DFT results

* SiO₂ (amorphous, Si:OH = 6:1, model formula Si₃₆O₇₅H₆), reaction Si-O + CH3OH → Si-OCH3 + H-O of one molecule with one Si-O bond, one site chosen for a low-lying TS, d(Si–O) = 1.63 Å, ∠Si–O–Si = 138°, 4 O on the attacked Si, 2 Si on the leaving O: rev-vdW-DF2 on r2SCAN+rVV10 geometries (remark: not checked against measurements; the glass is a bond-switching model) energy of the molecule beside the bond before it reacts (relative to the free gas and the empty glass) -0.51 eV
* amorphous SiOCN (hydrogen content 11 at.%, cell composition Si₄₀O₄₀N₁₈C₁₀H₁₄), reaction Si-C + HBr → Si-Br + H-C of one molecule with one Si-C bond, single representative site, bond length 1.88 Å, nearest neighbors 2 O, 1 N and 1 C for the attacked Si and 2 H and 2 Si for the leaving C, whose other bonds lie at 106°, 106° and 129° to the breaking bond: rev-vdW-DF2 on r2SCAN+rVV10 geometries (remark: not checked against measurements; the glass is a bond-switching model) energy of the molecule beside the bond before it reacts (relative to the free gas and the empty glass) -0.54 eV
* borophosphosilicate glass with three B and two P to 14 Si (modelled as Si28B6P4O75), reaction B-O + CH3OH → B-OCH3 + H-O of one molecule with one B-O bond, at one 1.35 Å bond picked for a low product, with the attacked B bonded to 3 O, and the leaving O to 1 B and 1 Si at an angle of 155° to the bond: r2SCAN on r2SCAN+rVV10 geometries (remark: not checked against measurements; the glass is a bond-switching model) energy of the molecule beside the bond before it reacts (relative to the free gas and the empty glass) -0.35 eV
* non-crystalline La₂Si₂O₇, reaction Si-O + H2 → Si-H + H-O of one molecule with one Si-O bond, for a representative 1.63 Å bond between the Si under attack (bound to 4 O) and the leaving-group O (bound to 1 Si and 2 La, at 103° and 134° to the bond): rev-vdW-DF2 on r2SCAN+rVV10 geometries (remark: not checked against measurements; a learned potential made the glass; other bonds change too; the search is unsure in glasses with a metal) energy of the molecule beside the bond before it reacts (relative to the free gas and the empty glass) 0.47 eV
* non-crystalline Hf₂Si₂O₅N₂, reaction Si-N + HCl → Si-Cl + H-N of one molecule with one Si-N bond, one typical site, r(Si–N) = 1.72 Å, CN of attacked Si = 2 O + 2 N, CN of leaving N = 3 Si, θ(Si–N–Si) = 109°, 128° from the reacting bond: r2SCAN on r2SCAN+rVV10 geometries (remark: not checked against measurements; a learned potential made the glass; other bonds change too; the search is unsure in glasses with a metal) energy of the molecule beside the bond before it reacts (relative to the free gas and the empty glass) 2.26 eV
* amorphous Ta3N5, reaction Ta-N + H2 → Ta-H + H-N of one molecule with one Ta-N bond, at one 2.01 Å bond picked as typical, with the attacked Ta bonded to 6 N, and the leaving N to 4 Ta at angles of 87°, 94° and 152° to the bond: rev-vdW-DF2 on r2SCAN+rVV10 geometries (remark: not checked against measurements; a learned potential made the glass; the search is unsure in glasses with a metal) energy of the molecule beside the bond before it reacts (relative to the free gas and the empty glass) 0.37 eV
* non-crystalline InGaZnO₄, reaction In-O + NH3 → In-NH2 + H-O of one molecule with one In-O bond, one 2.13-Å bond chosen as typical, the In under attack bonded to 5 O, the departing O to 1 Ga, 2 Zn and 1 In at 110°, 114° and 116° to that bond: PBE0-D3(BJ) on r2SCAN+rVV10 geometries (remark: not checked against measurements; a learned potential made the glass; other bonds change too; the search is unsure in glasses with a metal) energy of the molecule beside the bond before it reacts (relative to the free gas and the empty glass) 0.08 eV
* amorphous As2Se3, reaction As-As + HF → As-F + H-As of one molecule with one As-As bond, at one 2.55 Å bond picked for a low transition state, with the attacked As bonded to 2 Se and 1 As, and the leaving As to 2 Se and 1 As at angles of 101° and 103° to the bond: rev-vdW-DF2 on r2SCAN+rVV10 geometries (remark: not checked against measurements; a learned potential made the glass) energy of the molecule beside the bond before it reacts (relative to the free gas and the empty glass) -0.40 eV
* non-crystalline Zn₂SiO₄, reaction Zn-O + HF → Zn-F + H-O of one molecule with one Zn-O bond, one representative scissile bond (2.05 Å), attacked Zn centre bound to 4 O, leaving-group O bound to 1 Si and 2 Zn at 104° and 116° to the scissile bond: r2SCAN+rVV10 (remark: not checked against measurements; a learned potential made the glass; the search is unsure in glasses with a metal) energy of the molecule beside the bond before it reacts (relative to the free gas and the empty glass) -0.36 eV
* non-crystalline GeO₂, reaction Ge-O + HBr → Ge-Br + H-O of one molecule with one Ge-O bond, representative scissile bond of 1.76 Å, attacked Ge center 4-fold coordinated by O, departing O 2-fold by Ge with a bond angle of 116°: PBE0-D3(BJ) on r2SCAN+rVV10 geometries (remark: not checked against measurements; a learned potential made the glass) energy of the molecule beside the bond before it reacts (relative to the free gas and the empty glass) -0.01 eV